Simulation summary

crystal & space group & case & measured & theory & remark & heat of formation [eV/atom] \\
\hline
Ba4Se3S & Pm-3m & - & - & PBEsol+D3 & - & -2.07 \\
CoMnNi3Pt3 & P4mm & - & - & MACE-MPA-0 (machine-learned potential) & - & -0.12 \\
diindium pentatelluride & Cmc2_1 & - & In2Te5 (phase not stated): formation enthalpy -175.3 kJ/mol (298.15 K) & PBE+D3 & doubtful: it includes the strain energy of another functional's geometry & -0.23 \\
AgKTe & P4/nmm & - & - & PBE & doubtful: it includes the strain energy of another functional's geometry & -0.61 \\
CuNi & P-6m2 & - & - & PBE & doubtful: it includes the strain energy of another functional's geometry & 0.05 \\
Br3N3PdTa2 & Cm & ultrathin sheet, 1 layer & - & PBE+D3(BJ) & - & -0.45 \\
SnSSe & Cm & - & - & PBE+D3(BJ) & - & -0.44 \\
InBPAs & P3m1 & - & - & PBE & doubtful: it includes the strain energy of another functional's geometry & 0.16 \\
Ge4HfSi4TaTi2 & C222 & - & - & PBEsol & - & -0.53 \\
O2S2Ta3 & Pm & - & - & rSCAN & doubtful: it includes the strain energy of another functional's geometry & -1.49 \\
Zr2CN & R-3m & - & - & PBEsol & - & -1.45 \\
Cr3Te & Fm-3m & - & - & MACE-MPA-0 (machine-learned potential) & - & 0.42 \\
AlO6Y3 & R3 & - & - & SevenNet-0 (machine-learned potential) & - & -3.35 \\
Mo3NbSe8 & Pmm2 & - & - & rSCAN & doubtful: it includes the strain energy of another functional's geometry & -0.81 \\
PtSe2Te2Ti & Pm & - & - & LDA & doubtful: it includes the strain energy of another functional's geometry & -0.60 \\
Ga2NbO8Ta & I-42d & - & - & PBE & doubtful: it includes the strain energy of another functional's geometry & -2.31 \\